PbFCl-type FNdSe, (101)-oriented surface, Se-terminated, with F beneath, from the bulk band edges by HSE06 hybrid DFT (remark: 4f levels left out) → electron affinity 4.43 eV
Li8PbO6 in R-3, (2-1-16) surface, ending in O over Li3O2 by r2SCAN meta-GGA → shift of the outer O atoms toward the vacuum, relative to the slab midplane -0.25 Å
MoW<sub>5</sub> in Cmmm, (010)-oriented surface, WMo-terminated, with 2 W beneath and, on the other side, terminated by 2 W, with 2 W beneath by r2SCAN meta-GGA → γ<sub>avg</sub> 3.41 J m⁻², mean tensile surface stress averaged over in-plane directions 4.0 N/m
Zn2SnSiP4 in I-4, (101) surface, ending in P over Zn, from the bulk band edges by r2SCAN meta-GGA → ionization potential 5.51 eV
BeSeO3·H2O in P212121, interstitial Li, in the growth that favours it most by r2SCAN with HSE06 band edges (remark: further charges may be stable) → E<sub>form</sub> (E<sub>F</sub> at midgap) 1.82 eV
2H-MoSe<sub>2</sub> in P6<sub>3</sub>/mmc, F-for-Se substitution, in the growth environment that most promotes this defect by r2SCAN+rVV10 with HSE06 band edges (remark: The perfect crystal gains by a distortion that a defect or a carrier set off in another calculation, so it is probably unstable at 0 K, and these numbers are for the undistorted form) → E<sub>form</sub> (E<sub>F</sub> at midgap) 1.49 eV
O<sub>12</sub>SnV<sub>4</sub> in C2, neutral O vacancy defect, 4c site (0.17, 0.68, 0.46), under O-rich conditions by r2SCAN meta-GGA → formation energy 2.20 eV
AuCaGa in Pnma, (100)-oriented surface, Ca-terminated, with Ca beneath by r2SCAN meta-GGA → E<sub>vac</sub> − E<sub>F</sub> 2.63 eV
AgInO<sub>7</sub>P<sub>2</sub> in P2<sub>1</sub>/c by r2SCAN meta-GGA → closest P–O contact distance 1.50 Å, closest In–O contact distance 2.09 Å, closest Ag–O contact distance 2.36 Å
10H-SZn, F-for-S substitution, Wyckoff position 2b at (1/3, 2/3, 0.18), growth conditions that minimize the defect formation energy by r2SCAN with HSE06 band edges (remark: further charges may be stable) → E<sub>form</sub> (E<sub>F</sub> at midgap) 0.97 eV
La2HfIn9 in P4/mmm, neutral La vacancy, La-rich by r2SCAN meta-GGA → formation energy without structural relaxation 3.46 eV
TbPt2Si in Pnma, (100) surface, ending in Tb over Si by r2SCAN meta-GGA → E<sub>vac</sub> − E<sub>F</sub> 2.86 eV
Br<sub>5</sub>Cs<sub>2</sub>Tl in Pnma, (100)-oriented surface, terminated by a half layer of Cs, with Cs, 3 Br, 3 Br, a half layer of Cs and Tl beneath by r2SCAN+rVV10 → occupied surface-state energy relative to the VBM 0.19 eV, azimuthally averaged tensile surface stress 0.0 N/m
beta-PbO in Pbcm, Li on Pb's site, in the growth that favours it most by r2SCAN+rVV10 with HSE06 band edges (remark: further charges may be stable) → formation energy at the VBM for charge state +1 1.74 eV, formation energy at the VBM for charge state 0 1.58 eV, formation energy at the VBM for charge state -1 2.09 eV
Mg2Al2Se5 in P-3m1, interstitial Se, in the growth that favours it most by r2SCAN+rVV10 with HSE06 band edges → formation energy at the VBM for charge state +2 1.23 eV, formation energy at the VBM for charge state +1 1.50 eV, formation energy at the VBM for charge state 0 2.32 eV, formation energy at the VBM for charge state -1 3.25 eV, formation energy at the VBM for charge state -2 4.65 eV
BaF<sub>6</sub>Mo in P-1, (10-1)-oriented surface, F-terminated, with F, F and BaMo beneath by r2SCAN+U → shift of the outer F atoms toward the vacuum, relative to the slab midplane -0.01 Å
Au<sub>4</sub>IrZn<sub>5</sub> in P4/mmm, (100)-oriented surface, IrAu<sub>4</sub>-terminated, with 5 Zn beneath by r2SCAN meta-GGA → E<sub>vac</sub> − E<sub>F</sub> 4.93 eV
Be<sub>2</sub>C in Fm-3m, C vacancy defect by r2SCAN with HSE06 band edges (remark: further charges may be stable) → full width at half maximum of the emission band at 300 K for hole capture at charge +1 0.48 eV
As<sub>2</sub>Ru<sub>3</sub>Ti<sub>2</sub> in R3m, interstitial H atom, in the growth environment that most promotes this defect by r2SCAN with HSE06 band edges → formation energy at the VBM for charge state +1 1.28 eV, formation energy at the VBM for charge state -1 2.42 eV
LaPd<sub>4</sub>Sr in F-43m, (110)-oriented surface, terminated by 2 Pd, with SrLaPd<sub>2</sub> beneath by r2SCAN meta-GGA → E<sub>vac</sub> − E<sub>F</sub> 3.30 eV
Ca<sub>4</sub>Nb<sub>2</sub>O<sub>9</sub> in P2<sub>1</sub>/c, neutral Ca vacancy defect, Wyckoff position 4e at (0.38, 0.02, 0.07), Ca-rich limit by r2SCAN meta-GGA → change in total magnetic moment 0.0 μ_B
AgTa2F12 in P-1, (100) surface, ending in F over 2 F, from the bulk band edges by HSE06 hybrid DFT → ionization potential 11.00 eV
C<sub>6</sub>H<sub>2</sub>Cl<sub>4</sub>InN<sub>2</sub>S<sub>4</sub> in Cmcm, (110)-oriented surface, terminated by Cl (out of N<sub>2</sub>H<sub>2</sub>Cl), with 2 Cl (out of S<sub>2</sub>Cl<sub>2</sub>), In, 2 S (out of S<sub>2</sub>Cl<sub>2</sub>), N<sub>2</sub>H<sub>2</sub> (out of N<sub>2</sub>H<sub>2</sub>Cl) and C<sub>4</sub>Cl beneath, from the bulk band edges by r2SCAN+rVV10 → electron affinity 6.28 eV
BrCl<sub>4</sub>PuTl<sub>2</sub> in R-3m by r2SCAN+rVV10 → formation energy per atom -1.76 eV atom⁻¹